With r2SCAN+U, we obtain for KMnHP3O10 (space group #2) a mass density of 2.74 g/cm^3 and a ΔE vs. competing phases of -5 meV/atom.
Calculations on Zr4Ni5Sn4 (space group #215) with PBE yield a mass density of 7.90 g/cm^3, a ΔE vs. competing phases of 49 meV/atom, an atomisation energy per atom of 5.31 eV per atom and a total density of states (TDOS) at EF of 0.39 per eV per atom.
With r2SCAN, we obtain for CuVI3 (space group #176) a mass density of 5.29 g/cm^3, a ΔE vs. competing phases of 56 meV/atom and an atomisation energy per atom of 3.02 eV per atom.
Calculations on TiCrBe2 (space group #123) with r2SCAN yield a mass density of 4.19 g/cm^3, a ΔE vs. competing phases of 204 meV/atom, an atomisation energy per atom of 3.94 eV per atom and a total density of states (TDOS) at EF of 0.46 per eV per atom.
With r2SCAN+U, we obtain for LiNiSi2O6 (space group #15) a mass density of 3.67 g/cm^3 and a ΔE vs. competing phases of 63 meV/atom.
Calculations on CsRb (space group #225) with PBE yield a mass density of 1.59 g/cm^3, a ΔE vs. competing phases of 92 meV/atom, an atomisation energy per atom of 0.65 eV per atom and a total density of states (TDOS) at EF of 1.02 per eV per atom.
With r2SCAN+rVV10, we obtain for tetragonal LiYO2 (space group #141) a mass density of 4.21 g/cm^3, a ΔE vs. competing phases of 34 meV/atom and an atomisation energy per atom of 6.10 eV per atom. As measured, LiYO2 (phase not stated) has a density of 4.12 g/cm³.
With r2SCAN, we obtain for Co2VO6 (space group #136) a mass density of 5.48 g/cm^3, a ΔE vs. competing phases of 40 meV/atom, an atomisation energy per atom of 5.12 eV per atom and a total density of states (TDOS) at EF of 0.20 per eV per atom.